B-decorated Σ11 (113)[1-10] STGB of FCC Ir, interstitially segregated, 1.17 solute atoms per square nanometre | r²SCAN + Landauer transport (remark: this method missed its lab check on pure metals' clean boundaries; may not be converged) | impurity-induced excess boundary resistance (resistance × area) 0.001 fΩ m² | area-specific resistance 0.285 fΩ m² | 1 − T̄ (T̄ = mean electron transmission probability) 36.8 % | areal Landauer conductance 1.288 ×10¹⁵ S/m²
N on C's site with added H near the interface of SiO2 on 4H-SiC(11-20), 2.4 Å into the 4H-SiC from interface 1 | HISS (remark: one site in one model; a metastable level in HSE06; the passivant doesn't stay bonded at the defect; the same calculation in HSE06 missed its lab check) | Fermi level above the 4H-SiC VBM at which charge states +1 and 0 have equal formation energy 0.39 eV
gallium zinc oxide (amorphous, 1 Ga per 2 Zn), Ga atom (bonded to 4 O; 2.46 Å from the defect) at interstitial H (charge +1; as a hydroxyl; nearest metals Zn at 2.3 Å, Zn at 2.4 Å, Ga at 2.5 Å, Zn at 2.5 Å and Zn at 2.6 Å) | LAK on r²SCAN geometries (remark: such values missed their lab check; a learned potential made the glass) | nuclear quadrupole coupling constant C_Q of ⁷¹Ga -11.1 MHz
cyclo-CH2CH2CH2CH2CH adsorbed on the Al/Sc-terminated Al3Sc(111) surface | rev-vdW-DF2 (remark: this method missed its lab check) | reaction energy of formation from gaseous CH4 and gaseous H2 3.53 eV
one copper atom on an unsupported, defect-free monolayer of 1H-MoTe2 | HSE06+rVV10 on r²SCAN+rVV10 geometries (remark: not checked against measurements) | permeation barrier across the sheet, referenced to the lowest-energy site 0.69 eV
one Ta atom on a free-standing pristine PtS2 monolayer with the octahedral 1T structure, adsorption geometry, 48-atom sheet under periodic boundary conditions | HSE06+rVV10 on r²SCAN+rVV10 geometries (remark: the spin state depends on the k-mesh) | E_HOMO − E_vac (atom side) -5.42 eV | LUMO energy relative to the vacuum level on the atom's side -4.73 eV
SrLiGe2 (#62), relaxed using the r2SCAN functional, b the shortest axis and c the longest | r²SCAN + Boltzmann transport with a constant relaxation time (remark: this method missed its lab check on Hall coefficients for a constant mean free path; a component's sign depends on the scattering that is assumed; so anisotropic that a polycrystal's value can lie far from the mean) | normal Hall coefficient at 295 K (low field along a, negative for n-type conduction) -1.26 ×10⁻¹⁰ m³/C | ordinary low-field Hall coefficient RH for B ∥ b at 295 K (negative for electrons) -6.02 ×10⁻¹⁰ m³/C | low-field ordinary RH (295 K, H ∥ c) 2.27 ×10⁻¹⁰ m³/C | orientationally averaged weak-field ordinary Hall coefficient at 295 K -1.67 ×10⁻¹⁰ m³/C
Ru(CH2CHCHCH2)* → Ru(CH2CHCHCH)* + H* on Ru(10-15) | rev-vdW-DF2 (remark: this method puts whole depositions too far uphill) | energy of reaction with all species adsorbed separately -0.27 eV
Si3N4 with an amorphous structure, reaction Si-N + HF → Si-F + H-N of one molecule with one Si-N bond, for one representative 1.75 Å Si–N bond, attacked Si coordinated by 4 N, leaving N by 3 Si, at 113° and 123° to the breaking bond | r²SCAN+rVV10 (remark: a learned potential made the glass; other bonds change too; the molecule splits at another bond first; the attacked bond doesn't fully break) | ZPE correction to the reaction energy (from the gas-phase molecule and pristine glass) 0.13 eV
dried amorphous SiO2, with strained, exposed Si and 1.4 free OH per nm², C atom (in C9H17N2Zr; bonded to H, 2 C and Zr; one of 5 alike) of reacted ZrCp(NMe2)3 (split into C9H17N2Zr (on O) and C2H6N (on Si)), coverage 0.69 per nm² | r²SCAN on r²SCAN+rVV10 geometries (remark: one small patch, and a learned potential made the glass; the surface is metastable, as it has a lower form; other products may be lower) | initial-state Bader charge of C (no core hole) -0.23 e | QTAIM charge of C in the presence of the core hole, including the hole's charge -1.27 e | Bader electrons gained by the adsorbate upon core-hole creation (overestimates the charge transfer) 0.10 | highest minus lowest initial-state C 1s core-level shift (CLS) among like atoms 0.20 eV
3-atom Ag cluster on the Ag(111) surface, unreacted on the surface | r²SCAN+rVV10 (remark: this method missed its lab check) | energy of the heaped or upright form less the flat-lying form 0.81 eV
HCHO on Si-terminated CoSi2(111) | rev-vdW-DF2 (remark: this method missed its lab check on binding energies) | free energy of adsorption with harmonic vibrational contributions at 200 °C and 10 Pa 0.11 eV | free energy of adsorption with harmonic vibrational contributions at 300 °C and 10 Pa 0.38 eV | free energy of adsorption with harmonic vibrational contributions at 400 °C and 10 Pa 0.64 eV
the reaction SiHN(CH3)2* → N(CH3)2* + SiH* on Si-terminated C54-TiSi2(111) | harmonic transition-state theory on optB88-vdW//rev-vdW-DF2 (remark: the same calculation in rev-vdW-DF2 missed its lab check on barriers) | lg(k_fwd/s⁻¹) at 200 °C 5.2 | lg(k_fwd/s⁻¹) at 300 °C 6.3 | lg(k_fwd/s⁻¹) at 400 °C 7.2 | log10 of the reverse rate constant in s⁻¹ at 300 °C, per site at unit coverages 8.4
low-density a-InGaZnO4 model with ρ = 5.53 g·cm⁻³, Zn atom (bonded to 3 O; 3.13 Å from the defect) at an O vacancy (charge +2; the missing O was bonded to 1 Ga and 3 Zn; nearest metals Ga at 2.3 Å, Zn at 2.6 Å, Zn at 3.1 Å, Zn at 3.5 Å and Ga at 3.6 Å) | HSE06 on r²SCAN geometries (remark: such values missed their lab check; a learned potential made the glass) | QCC C_Q for Zn-67 49.8 MHz
parallel bilayer of GaSe-type AlS on H-MoTe2 in AbA CaaC stacking, stacking notation starts at the bottom, capitals mark anions, common in-plane lattice imposed on the layers | HSE06 on r²SCAN+rVV10 geometries (remark: not checked against measurements) | K-point valence band edge referenced to the upper vacuum level -5.157 eV | proportion of the valence-band-edge state localised in layer 1 from the bottom 100 % | proportion of the valence-band-edge state localised in layer 2 from the bottom 0.00 % | CBM energy at the M point referenced to the top-surface vacuum level -3.930 eV | CBM weight on layer 1 from the bottom 4 % | CBM weight on layer 2 from the bottom 96 %
Si–O bond cleavage in SiH(OSiH3)2–OSiH3 (HSQ cluster model) by HF2⁻ in aqueous solution, 3 further explicit waters, etchant at 1 mol/L | ωB97M-V/SMD//B3LYP-D4 (remark: this method missed its lab check) | ΔG(separated reactants → reactant complex) at 25 °C 39.4 kJ mol⁻¹ | ΔGPC relative to isolated reactants (T = 25 °C) 9.3 kJ mol⁻¹
In-Ga-Zn oxide (amorphous, 1:3:6 metal atomic ratio), O atom (bonded to 1 In, 1 Ga and 1 Zn; 3.77 Å from the defect) at an O vacancy holding one H (charge +1; as H on metal; the missing O was bonded to 2 In, 1 Ga and 1 Zn; nearest metals In at 1.8 Å, Zn at 2.2 Å, Ga at 2.2 Å, In at 2.5 Å and Zn at 3.4 Å) | r2SCAN (remark: such values missed their lab check; a learned potential made the glass; includes a lasting rearrangement of the glass) | ¹⁷O NMR quadrupolar coupling parameter C_Q 6.48 MHz | asymmetry parameter of the nuclear quadrupole interaction 0.47
SiClI_ad → SiCl_ad + I_ad on IrSi (011) (Si-terminated, axes b < a < c) | RPBE//rev-vdW-DF2 (remark: not checked against measurements) | energy of reaction with all species adsorbed separately -0.15 eV
polar o-phase of ZrO2 (Pca2₁), (001) thin film, +2% biaxial misfit strain, collective polarization reversal with the roles of the polar and spacer layers interchanged | r2SCAN (remark: not checked against measurements) | Ps along c (ΔP/2) 42.7 μC/cm2
gaseous C4H2F5 (SMILES F[C]1CC(F)(F)C1(F)F) | ωB97M-V//ωB97X-D3(BJ) (remark: not checked against measurements) | electron affinity (adiabatic) 1.79 eV
the reaction Br2* → 2 Br* on Mo/Si-terminated tetragonal MoSi2(110) | harmonic transition-state theory on RPBE//rev-vdW-DF2 (remark: no saddle, as the path falls straight to the products; a reactant or product has no intact minimum) | log10 of the reverse rate constant in s⁻¹ at 300 °C, per site at unit coverages 4.3
PtCl2(CO)2···SiH2 reactant complex on the gas-phase insertion pathway to Pt(SiH2Cl)Cl(CO)2, singlet state | ωB97X-D3(BJ) | length of the Pt–Cl bond that is cleaved in the reaction 2.34 Å | platinum-chlorine bond order from Mayer analysis for the bond that the reaction breaks 0.59 | r(Pt–Si) for the bond made in the reaction 3.16 Å | Mayer bond order for the platinum–silicon bond established in the course of the reaction 0.13 | r(Si–Cl) for the bond made in the reaction 2.39 Å | Mayer bond order for the silicon–chlorine bond established in the course of the reaction 0.57
manganese at the coincidence-lattice interface between Ru(0001) and the Ta-terminated (0001) face of WC-type TaN, areal solute density 1/1.01 nm⁻², commensurate 16:13 surface cells, θ = 13.9°, ε(TaN) = 2.2%, 2.2% | r2SCAN (remark: not checked against measurements; an idealized interface, with no sites tried inside the TaN; the host has moments that may be an artifact; the conductor would break within itself first) | ΔE_seg (free surface) for a solute moving from a bulk Ru substitutional site onto the TaN fracture surface, negative if bound -0.28 eV
In-Ga-Zn oxide (amorphous, 4:2:3 metal atomic ratio), O atom (bonded to 2 In, 1 Ga and 1 Zn; 2.23 Å from the defect) at an O vacancy holding two H (charge +2; as one H on metal and a hydroxyl; the missing O was bonded to 2 In and 2 Ga; nearest metals Ga at 1.8 Å, Ga at 2.2 Å, In at 2.4 Å, In at 2.5 Å and Zn at 3.5 Å) | r2SCAN (remark: not checked against measurements; a learned potential made the glass; without the cell's charged background, about 0.2 eV higher per unit of positive charge; with the core hole its sign may differ) | ΔEB(O 1s, initial state) with respect to the pristine-film O average 0.74 eV | O 1s binding energy shift in the initial-state approximation, relative to the same atom without the defect 0.61 eV
lutetium-doped wurtzite GaN (16.7% of cation sites), (0001) film, +2% biaxial strain, one Ga40Lu8N48 SQS, single-domain | r²SCAN+rVV10 (remark: this method missed its lab check) | out-of-plane d33,f of a substrate-clamped film 6.57 pm/V
gaseous SiMe2(OSiMe3)2, name: octamethyltrisiloxane | ωB97M-V//ωB97X-D3(BJ) | C 2p contribution to the orbital from which the electron is removed in vertical ionisation 53 % | O 2p contribution to the orbital from which the electron is removed in vertical ionisation 30 % | H 1s contribution to the orbital from which the electron is removed in vertical ionisation 4 % | C 2s contribution to the orbital from which the electron is removed in vertical ionisation 4 % | Si 3p contribution to the orbital from which the electron is removed in vertical ionisation 4 % | proportion of the orbital losing an electron on vertical ionization that is not described by the free atoms' occupied shells 4 %
clean (10-10)-oriented AlN surface, F atom (in F4W; bonded to W; F-W 1.83 Å) of reacted WF6 (split into F4W (on Al and N) and 2 × F (on Al)), surface coverage 1.08 nm⁻² | HSE06 ΔSCF on r²SCAN+rVV10 geometries (remark: its lab check passed, but had no case like this; other products may be lower) | F 1s binding energy (referenced to the vacuum level of the adsorbate-free surface, calibrated to one measured line) 689.31 eV
rutile TiO2 with 1 Ti replaced by Gd and 1 interstitial hydrogen in a supercell of 8 formula units, relaxed to zero stress, lowest-energy configuration sampled, SG P1 | HSE06 on r²SCAN+rVV10 geometries (remark: not checked against measurements; 4f levels left out) | computed bandgap 3.84 eV
V_O near the a-Al2O3/a-InGa3Zn2O8 interface, distance to interface 1 = 1.2 Å, in a-Al2O3, neighbors 2 × Al, 1 × Ga, EF − E_VBM(a-InGa3Zn2O8) = 0, μ from the O2 molecule | HISS (remark: one site in one model; a nearby site is lower; a lower state of another sort isn't counted; includes a wider rearrangement of the stack; not converged with the cell's size; a lower structure may be missing; not checked against measurements) | defect formation energy in charge state +2 -1.88 eV
gaseous InMe2(SH), name: dimethyl(sulfanyl)indium | ωB97M-V//ωB97X-D3(BJ) | excess-electron orbital RMS radius (optimised anion) 2.3 Å
gas-phase ligand exchange Ru(C2H5)Cp(CO)2 + SiH2Cl2 → RuHCp(CO)2 + SiHCl2CH2CH3 | transition-state theory with Eckart tunneling on PBE0-D3(BJ)//ωB97X-D3(BJ) (remark: not checked against measurements; part of the path wasn't followed, so the barrier may be higher) | log₁₀ of the rate coefficient in cm³ molecule⁻¹ s⁻¹ at 100 °C in the high-pressure limit -38.9 | log₁₀ of the rate coefficient in cm³ molecule⁻¹ s⁻¹ at 200 °C in the high-pressure limit -34.0 | log₁₀ of the rate coefficient in cm³ molecule⁻¹ s⁻¹ at 300 °C in the high-pressure limit -30.8 | log₁₀ of the rate coefficient in cm³ molecule⁻¹ s⁻¹ at 400 °C in the high-pressure limit -28.5
In-Ga-Zn oxide (amorphous, 1:3:2 metal atomic ratio), O atom (bonded to 1 In and 2 Ga; 3.45 Å from the defect) at an O vacancy (charge +2; the missing O was bonded to 2 In, 1 Ga and 1 Zn; nearest metals Ga at 2.1 Å, In at 2.3 Å, Zn at 2.5 Å, In at 2.7 Å and Ga at 3.6 Å) | HSE06 on r²SCAN geometries (remark: such values missed their lab check; a learned potential made the glass; includes a lasting rearrangement of the glass) | ¹⁷O NMR quadrupolar coupling parameter C_Q 5.41 MHz